Computed values

## Sb4S3Te3, Sn substituting for Sb (next to 1 S) in a sheet, 1 in 8
PBE results
remark: doubtful
net spin moment of the cell: 0.324 μB
largest spin moment on one atom: 0.044 μB

## CdTiBr5Cl, isolated sheet
AM05 results
formation energy: -1.20 eV/atom